Computed values

* RbLaTl2Br6 in R3, rhombohedral: DFT (r2SCAN) (remark: without LO-TO splitting) highest phonon wavenumber at q = 0 (without LO–TO splitting) 153 1/cm